DFT results

According to LDA on r2SCAN geometries, the coherent twin boundary with (111) as the twin plane in cubic ZnSe (zinc selenide) [F-43m, #216] (ortho-twin, ε⊥ = −3%, work term at constant σ⊥ included) has a change in electron potential energy across the fault in the direction of the cation face of 0.002 eV.

According to LDA on r2SCAN geometries, the (0001) I2 intrinsic stacking fault in hexagonal CdS (cadmium sulfide) [P6_3mc, #186] (3% out-of-plane compression, with work against the resulting constant stress counted in the energy) has a change in electron potential energy across the fault in the direction of the cation face of -0.088 eV.

According to HSE06 on r2SCAN geometries, the growth-type intrinsic stacking fault (I1) on (0001) in hexagonal AlN (aluminum nitride) [P6_3mc, #186] (3% tensile strain normal to the plane, including the work done against the constant normal stress) has a change in electron potential energy across the fault in the direction of the cation face of -0.208 eV.